V_Ge near the SiO2/Ge(001) interface, 0.8 Å into the Ge from interface 1, at a site bonded to 2 Ge + 2 O, Fermi level at the VBM of Ge, against Ge by r²SCAN (remark: one site in one model; a nearby site is lower; a lower state of another sort isn't counted; includes a wider rearrangement of the stack; not converged with the cell's size; not checked against measurements) -> formation energy (charge -2) 2.67 eV